Computed values

compound & case & method & remark & ω_harm [cm-1] \\
\hline
α-cristobalite SiO2(101) with 4.9 single silanols per nm² & band of the O-H stretch of hydrogen-bonded OH bonded to Si (one mode per cell) at the reacting site after the step O-HfI3* + NH3 → O-HfI2(NH2)* + HI (earlier: HfI4 binds at O-H and loses I as HI), 1.6 nm² cell & DFT-PBEsol & such values missed their lab check in r2SCAN+rVV10; another conformer than in r2SCAN+rVV10; the product may have lower forms & 2771 \\